Within DFT (r2SCAN), Ti3Ga2N2(0001) (space group P6_3/mmc) is found to have a γ_surf of 1.19 J m⁻².

Within hybrid DFT (HSE06), KPtGa2 (space group P2_1/c) is found to have a calculated energy gap of 0.11 eV.

Within hybrid DFT (HSE06), AgSi2H2Br (space group P2_1/m) is found to have a p-type Fermi surface complexity factor calculated with the HSE06 hybrid functional of 1.8, a minimum effective mass of holes over all directions at the HSE06 level of 0.60 mₑ, a HSE06-calculated hole mass mh along the highest-mass direction of 36.71 mₑ, a minimum vertical separation between the two highest valence bands near the VBM (HSE06) of 0.15 eV, an assured valence-band Fermi surface complexity factor Nv*K* from HSE06 of 1.8 and an assured HSE06 hole DOS effective mass of 2.00 mₑ.

Within DFT (r2SCAN), Rb2CdO2 (space group P2_1/c) is found to have a rigidity modulus of 14 GPa and a Young's modulus of 38 GPa.

FeCrO(PO4) (space group C2/c) was studied in r2SCAN+U, where its mean atomic volume equals 11.0 Å³/atom.

A neutral calcium monovacancy (VCa) in CaSn3Te4 (space group I4_132) (Ca-rich growth conditions) was studied in DFT (r2SCAN), where its defect formation enthalpy ΔHf equals 3.84 eV.

Cs2Li2SeS (space group P21/m) was studied in hybrid DFT (HSE06), where its enthalpy of formation equals -1.28 eV atom⁻¹.

FeCo3C2 (space group Pm) was studied in DFT (r2SCAN), where its rigidity modulus equals 101 GPa and its Young's modulus equals 265 GPa.